formula, space group, method, shear modulus μ [GPa], tensile modulus [GPa]
monoclinic Tl15Sr16AuBr32Cl16, P2, r2SCAN, 8, 21
orthorhombic AcInO3, Pnma, r2SCAN, 63, 166